Calculated properties

Task: estimate the r2SCAN meta-GGA result for cubic Ba2PuTaO6 [Fm-3m, cubic].
Answer: electron DOS effective mass 1.4 m0, effective density of states in the conduction band at 300 K 4e+19 per cm³, energy distance to the next-lowest conduction band with the same spin orientation 0.00 eV, E_CBM(opposite spin) − E_CBM 0.34 eV, density of states effective mass of holes 40 m0 and VB effective density of states at 300 K 6.3e+21 per cm³

Q: What does r2SCAN meta-GGA give for tetragonal NaLi2PSe4 [I-42m, tetragonal]?
A: The electron DOS effective mass is 0.57 m0, the effective density of states in the conduction band at 300 K is 1.1e+19 per cm³, the energy offset of the second conduction band from the first is 1.86 eV, the effective hole mass is 1.8 m0, the density of states effective mass of holes is 1.7 m0 and the VB effective density of states at 300 K is 5.6e+19 per cm³.

Q: What does r2SCAN meta-GGA give for rhombohedral potassium iodate?
A: The electron DOS effective mass is 0.89 m0, the effective density of states in the conduction band at 300 K is 2.1e+19 per cm³, the energy offset of the second conduction band from the first is 0.00 eV, the effective hole mass is 0.80 m0, the density of states effective mass of holes is 0.77 m0 and the VB effective density of states at 300 K is 1.7e+19 per cm³.

Task: estimate the r2SCAN meta-GGA result for Y6AgGe2S14 [P1].
Answer: electron DOS effective mass 9.4 m0, effective density of states in the conduction band at 300 K 7.2e+20 per cm³, energy distance to the next-lowest conduction band with the same spin orientation 1.89 eV, effective hole mass 4.3 m0, density of states effective mass of holes 5.7 m0 and VB effective density of states at 300 K 3.4e+20 per cm³

Task: estimate the r²SCAN+rVV10 result for monoclinic C14H9BrN2O2 [P21, monoclinic].
Answer: electron DOS effective mass 11 m0, effective density of states in the conduction band at 300 K 8.9e+20 per cm³, energy offset of the second conduction band from the first 0.00 eV, effective hole mass 6.2 m0, density of states effective mass of holes 12 m0 and VB effective density of states at 300 K 1e+21 per cm³

Q: What does r²SCAN+rVV10 give for monoclinic C8H20N2O2S [C2/c, monoclinic]?
A: The electron DOS effective mass is 1.6 m0, the effective density of states in the conduction band at 300 K is 4.9e+19 per cm³, the energy offset of the second conduction band from the first is 0.00 eV, the density of states effective mass of holes is 26 m0, the VB effective density of states at 300 K is 3.3e+21 per cm³ and the energy separation between the two highest valence bands is 0.00 eV.

Task: estimate the r²SCAN+rVV10 result for monoclinic Li2ScBr5 [Cm, monoclinic].
Answer: electron DOS effective mass 7.5 m0, effective density of states in the conduction band at 300 K 5.1e+20 per cm³, energy offset of the second conduction band from the first 0.05 eV, effective hole mass 4.2 m0, density of states effective mass of holes 5.8 m0 and VB effective density of states at 300 K 3.5e+20 per cm³

Task: estimate the r²SCAN+U+rVV10 result for RbInCrCl6 [C2].
Answer: electron DOS effective mass 19 m0, effective density of states in the conduction band at 300 K 2e+21 per cm³, energy distance to the next-lowest conduction band with the same spin orientation 0.23 eV, density of states effective mass of holes 18 m0, VB effective density of states at 300 K 1.9e+21 per cm³ and splitting between the top valence band and the next same-spin band 1.05 eV

Q: What does r2SCAN meta-GGA give for monoclinic Cs2ReClF6 [C2/m, monoclinic]?
A: The electron DOS effective mass is 5.2 m0, the effective density of states in the conduction band at 300 K is 3e+20 per cm³, the energy distance to the next-lowest conduction band with the same spin orientation is 4.41 eV, the E_CBM(opposite spin) − E_CBM is 0.83 eV, the effective hole mass is 32 m0 and the density of states effective mass of holes is 14 m0.

Q: What does r²SCAN+U give for orthorhombic Na2NiSnF8 [Cmmm, orthorhombic]?
A: The electron DOS effective mass is 0.80 m0, the effective density of states in the conduction band at 300 K is 1.8e+19 per cm³, the energy distance to the next-lowest conduction band with the same spin orientation is 0.44 eV, the density of states effective mass of holes is 26 m0, the VB effective density of states at 300 K is 3.3e+21 per cm³ and the splitting between the top valence band and the next same-spin band is 0.12 eV.

Task: estimate the r²SCAN+rVV10 result for monoclinic C4H6Cl4Cu4N4 [P21/c, monoclinic].
Answer: electron DOS effective mass 8.0 m0, effective density of states in the conduction band at 300 K 5.6e+20 per cm³, energy offset of the second conduction band from the first 0.00 eV, effective hole mass 4.5 m0, density of states effective mass of holes 4.6 m0 and VB effective density of states at 300 K 2.4e+20 per cm³

Q: What does r²SCAN+U+rVV10 give for monoclinic Tl2Co3Cl8 [C2/m, monoclinic]?
A: The electron DOS effective mass is 18 m0, the effective density of states in the conduction band at 300 K is 1.9e+21 per cm³, the energy distance to the next-lowest conduction band with the same spin orientation is 0.00 eV, the effective hole mass is 1.6 m0, the density of states effective mass of holes is 2.0 m0 and the VB effective density of states at 300 K is 7e+19 per cm³.

Q: What does r2SCAN meta-GGA give for trigonal Rb2RhF6 [P-3m1, trigonal]?
A: The electron DOS effective mass is 14 m0, the effective density of states in the conduction band at 300 K is 1.3e+21 per cm³, the energy distance to the next-lowest conduction band with the same spin orientation is 2.19 eV, the effective hole mass is 19 m0, the density of states effective mass of holes is 20 m0 and the VB effective density of states at 300 K is 2.2e+21 per cm³.

Task: estimate the r²SCAN+rVV10 result for C14H19NO5S [P21].
Answer: electron DOS effective mass 10 m0, effective density of states in the conduction band at 300 K 8.2e+20 per cm³, energy offset of the second conduction band from the first 0.00 eV, effective hole mass 11 m0, density of states effective mass of holes 12 m0 and VB effective density of states at 300 K 1e+21 per cm³

Task: estimate the r2SCAN meta-GGA result for orthorhombic Y2P4O13 [C2221, orthorhombic].
Answer: electron DOS effective mass 0.56 m0, effective density of states in the conduction band at 300 K 1.1e+19 per cm³, energy offset of the second conduction band from the first 0.51 eV, effective hole mass 4.8 m0, density of states effective mass of holes 6.4 m0 and VB effective density of states at 300 K 4e+20 per cm³

Task: estimate the r²SCAN+U result for tetragonal Ba3MnTa4O15 [P4/mbm, tetragonal].
Answer: electron DOS effective mass 3.2 m0, effective density of states in the conduction band at 300 K 1.4e+20 per cm³, energy distance to the next-lowest conduction band with the same spin orientation 0.00 eV, effective hole mass 11 m0, density of states effective mass of holes 12 m0 and VB effective density of states at 300 K 1e+21 per cm³